Ir₂Co₅ (C2/m)
functional: DFT (r2SCAN)
shear modulus: 103 GPa
Young's modulus: 269 GPa
Poisson ratio: 0.30
density: 13.2 g/cm³
hydrostatic bulk modulus: 226 GPa
universal anisotropy index: 0.97

InAlTeO6 (P-31c)
functional: DFT (r2SCAN)
shear modulus: 93.6 GPa
Young's modulus: 239 GPa
Poisson ratio: 0.28
density: 6.10 g/cm³
hydrostatic bulk modulus: 176 GPa
universal anisotropy index: 0.18

C6H6O2S (P21/c)
functional: r2SCAN+rVV10
shear modulus: 6.6 GPa
Young's modulus: 17.1 GPa
Poisson ratio: 0.30
density: 1.57 g/cm³
hydrostatic bulk modulus: 13.8 GPa
universal anisotropy index: 2.3

Al₉Si₂O₁₉B (Cm)
functional: DFT (r2SCAN)
shear modulus: 87.2 GPa
Young's modulus: 224 GPa
Poisson ratio: 0.28
density: 3.12 g/cm³
hydrostatic bulk modulus: 168 GPa
universal anisotropy index: 0.29

Sn₄GaZn₃Ba₂ (P4̄m2)
functional: DFT (r2SCAN)
shear modulus: 24.5 GPa
Young's modulus: 63.1 GPa
Poisson ratio: 0.29
density: 6.49 g/cm³
hydrostatic bulk modulus: 49.5 GPa
universal anisotropy index: 1.7

RuNiTa (Cm)
functional: DFT (r2SCAN)
shear modulus: 81.6 GPa
Young's modulus: 221 GPa
Poisson ratio: 0.36
density: 13.5 g/cm³
hydrostatic bulk modulus: 256 GPa
universal anisotropy index: 1.9

In₆Ir₄La (I4̄2m)
functional: DFT (r2SCAN)
shear modulus: 37.2 GPa
Young's modulus: 101 GPa
Poisson ratio: 0.36
density: 11 g/cm³
hydrostatic bulk modulus: 121 GPa
universal anisotropy index: 0.14

Ni₁₀ScSr (Pmmm)
functional: DFT (r2SCAN)
shear modulus: 68.9 GPa
Young's modulus: 179 GPa
Poisson ratio: 0.30
density: 7.47 g/cm³
hydrostatic bulk modulus: 144 GPa
universal anisotropy index: 0.15